Computed values

Within ωB97M-V//r2SCAN+rVV10, the reaction O-H* + SiH(NMe2)3 → O-SiH(NMe2)2* + HNMe2 (first ligand exchange) on chlorinated α-Al2O3(0001) with 5.1 on-top Cl and 5.1 bridging OH per nm² (surface supercell of 1.37 nm²) (remark: not checked against measurements) is found to have an adsorption energy of the reactant before it reacts (negative values mean binding) of -0.55 eV, a reaction energy ΔE, separated reactants → separated products of 0.73 eV, an E_rxn at the most stable site found (separated products vs. separated reactants) of -0.19 eV, an E(adsorbed products) − E(separated reactants), before desorption of 0.25 eV and a ΔE_des of the gaseous product of 0.48 eV.
The reaction O-H* + Ta(NMe2)5 → O-Ta(NMe2)4* + HNMe2 (first ligand exchange) on monoclinic HfO2(-111) with a hydroxylated surface: terminal OH 2.3 nm⁻², bridging OH 2.3 nm⁻², H2O 2.3 nm⁻² (surface supercell of 1.31 nm²) was studied in RPBE//r2SCAN+rVV10 (remark: not checked against measurements), where its adsorption energy of the reactant before it reacts (negative values mean binding) equals 0.88 eV, its reaction energy ΔE, separated reactants → separated products equals 0.63 eV, its E_rxn at the most stable site found (separated products vs. separated reactants) equals 1.43 eV, its E(adsorbed products) − E(separated reactants), before desorption equals 1.36 eV and its ΔE_des of the gaseous product equals -0.72 eV.
The etch step (*Si)2(*SiH)Si• + CF4(g) → (*Si)2(*SiH)SiF + CF3(g) (the dangling bond taking F from CF4) on (2×1) Si(100) with one hydrogen atom chemisorbed on each atom of the surface dimers (in-plane cell area of 1.18 nm²) was studied in RPBE//r2SCAN+rVV10 (remark: not checked against measurements), where its ΔE_ads prior to reaction (< 0 when bound) equals 0.12 eV, its overall reaction energy (isolated reactants to isolated products) equals -0.31 eV, its reaction energy ΔEr (free reactants to adsorbed products, desorption excluded) equals -0.25 eV and its E_des of the gaseous product equals -0.06 eV.
The reaction Ge-H* + ZrCl4 → Ge-Cl* + ZrHCl3 (ligand's swap with surface hydrogen) on dimerized Ge(100)-(2×1), θ(H) = 1 ML, one H on every dimer atom (surface supercell of 1.28 nm²) was studied in RPBE//r2SCAN+rVV10 (remark: not checked against measurements), where its adsorption energy of the reactant before it reacts (negative values mean binding) equals 0.51 eV, its reaction energy ΔE, separated reactants → separated products equals 1.31 eV, its E(adsorbed products) − E(separated reactants), before desorption equals 1.42 eV and its ΔE_des of the gaseous product equals -0.11 eV.
Within r2SCAN+rVV10, the ligand transfer F* + AlCl(CH3)2 → CH3* + AlFCl(CH3), which hands CH3 to a top La atom (originally bonded to 9 F; already with 2 CH3 in place of as many F) on LaF3(0001) (1.33 nm² cell) (remark: not checked against measurements) is found to have a ΔE_ads before reaction (negative if bound) of -1.88 eV and an energy of the adsorbed products relative to the separated reactants, before desorption of -1.00 eV.
The reaction O-H* + Sn(iPr)(NMe2)3 → O-Sn(iPr)(NMe2)2* + HNMe2 (first ligand exchange) on (101) face of α-cristobalite (SiO2) bearing 4.9 single silanols (≡Si–OH) per square nanometre (simulation cell of area 1.63 nm²) was studied in HSE06-D3(BJ)//r2SCAN+rVV10 with a ωB97M-V cluster correction (remark: not checked against measurements), where its ΔE_ads of the pre-reaction complex (negative when bound) equals -1.36 eV.
Within HSE06-D3(BJ)//r2SCAN+rVV10 with a ωB97M-V cluster correction, the reaction N-H* + SiH3(NsBu2) → N-SiH3* + HNsBu2 (first ligand exchange; NsBu2 = di-sec-butylamido) on β-phase Si3N4(0001) at coverages of 6.0 NH2 nm⁻² and 6.0 NH nm⁻² (simulation cell of area 1.50 nm²) (remark: not checked against measurements) is found to have a ΔE_ads of the pre-reaction complex (negative when bound) of -0.70 eV, an overall reaction energy ΔE (isolated reactants → isolated products) of -0.48 eV, an energy of reaction with all products still adsorbed, relative to the isolated reactants of -0.73 eV and an energy required to desorb the gaseous product of 0.25 eV.
The reaction MoO2Cl2 → MoOCl2* + O* (dissociative adsorption) on bare W(110) (1.13 nm² cell) was studied in RPBE//r2SCAN+rVV10 (remark: not checked against measurements), where its adsorption energy of the reactant before it reacts (negative values mean binding) equals -2.73 eV.
The reaction H2O(g) + Cl* → OH* + HCl(g) (exchange with a surface group; the molecule's H atom bonds to the surface group's Cl atom, and the rest of the molecule stays on the surface) at a surface Ga atom on GaN(11-20), otherwise clean (with H bonded to a neighboring N, cell area 1.14 nm²) was studied in rev-vdW-DF2//r2SCAN+rVV10 (remark: not checked against measurements), where its ΔE_ads of the pre-reaction complex (negative when bound) equals -1.56 eV and its overall reaction energy ΔE (isolated reactants → isolated products) equals 0.53 eV.
Within r2SCAN+rVV10, the reaction SnH4(g) + H* → SnH3* + H2(g) (exchange with a surface group; the two bonds swap partners) at a surface Sn atom next to Ge on hydrogen-terminated Ge(001)-2×1 surface (surface supercell of 2.56 nm²) (remark: not checked against measurements) is found to have an adsorption energy of the reactant before it reacts (negative values mean binding) of -0.24 eV, a reaction energy ΔE, separated reactants → separated products of -0.82 eV, an E(adsorbed products) − E(separated reactants), before desorption of -0.86 eV and a ΔE_des of the gaseous product of 0.05 eV.
The reaction O-Ti(OiPr)3* + H2O → O-Ti(OH)(OiPr)2* + iPrOH (co-reactant's ligand exchange; following O-H* + Ti(OiPr)4 → O-Ti(OiPr)3* + iPrOH; the grafted Ti is bonded to two O of the surface) on monoclinic ZrO2(-111) hydroxylated to 4.5 bridging OH/nm² (simulation cell of area 1.33 nm²) was studied in RPBE//r2SCAN+rVV10 (remark: not checked against measurements), where its ΔE_ads of the pre-reaction complex (negative when bound) equals -0.20 eV, its overall reaction energy ΔE (isolated reactants → isolated products) equals -0.03 eV, its ΔE from infinitely separated reactants to infinitely separated products for the best of the sites tested equals -0.50 eV, its energy of reaction with all products still adsorbed, relative to the isolated reactants equals 0.86 eV and its energy required to desorb the gaseous product equals -0.89 eV.
Within r2SCAN+rVV10, the ligand transfer F* + Zn(C2H5)2 → C2H5* + ZnF(C2H5), which hands C2H5 to a top Al atom (originally bonded to 5 F) on amorphous AlF3 (cell area 1.39 nm²) (remark: not checked against measurements; one site of one small amorphous model) is found to have a ΔE_ads before reaction (negative if bound) of -1.04 eV, an overall reaction energy, separated reactants to separated products of 0.70 eV, an energy of the adsorbed products relative to the separated reactants, before desorption of -0.03 eV and an energy change on desorption of the gaseous product of 0.73 eV.
Within HSE06-D3(BJ)//r2SCAN+rVV10, the reaction SiH3Cl(g) → SiH2Cl* + H* (dissociative adsorption) at neighbouring atoms of two dimers in one row (bare Ge and bare Ge) on clean Si(001)-2×1 (2.36 nm² cell) (remark: not checked against measurements) is found to have an adsorption energy of the reactant before it reacts (negative values mean binding) of -0.66 eV.
The reaction InMe3 → InMe2* + Me* (dissociative adsorption) on bare (10-10)-oriented wurtzite ZnO substrate (surface supercell of 1.34 nm²) was studied in RPBE//r2SCAN+rVV10 (remark: not checked against measurements), where its adsorption energy of the reactant before it reacts (negative values mean binding) equals -0.66 eV and its ΔE_rxn from the separated reactants to the product equals -0.58 eV.
Within r2SCAN+rVV10, the reaction O-GaCl2* + H2O → O-GaCl(OH)* + HCl (co-reactant's ligand exchange; following O-H* + GaCl3 → O-GaCl2* + HCl; the grafted Ga is bonded to one O and one OH of the surface) on rutile SnO2(110), hydroxylated with 4.7 terminal OH/nm² and 4.7 bridging OH/nm² (surface supercell of 1.29 nm²) (remark: not checked against measurements; sensitive to the slab's thickness) is found to have an adsorption energy of the reactant before it reacts (negative values mean binding) of -0.80 eV, a reaction energy ΔE, separated reactants → separated products of 0.39 eV, an E_rxn at the most stable site found (separated products vs. separated reactants) of 0.27 eV, an E(adsorbed products) − E(separated reactants), before desorption of 0.10 eV and a ΔE_des of the gaseous product of 0.29 eV.
The reaction Al(CH3)3(g) → Al(CH3)2* + CH3* (dissociative adsorption) at the two atoms of one dimer (bare Si and bare Si) on otherwise H-covered 3C-SiC(001)-2×1 (1.52 nm² cell) was studied in rev-vdW-DF2//r2SCAN+rVV10 (remark: not checked against measurements), where its adsorption energy of the reactant before it reacts (negative values mean binding) equals -1.02 eV and its ΔE_rxn from the separated reactants to the product equals -3.07 eV.